Calculated properties

According to r2SCAN+rVV10, a top Mn atom (originally bonded to 5 Cl) carrying 1 OiPr (the surface has 1 Cl fewer) on MnCl2 surface with (10-14) orientation (in-plane supercell area: 1.58 nm2) has a Mn Bader charge of 1.43 e, a sum of the Bader charges of the ligands of -0.71 e, a Δz(Mn), outward positive of -0.10 Å, a minimum Mn-surface bond length of 2.40 Å and a number of bonds still linking the Mn atom to the surface of 3.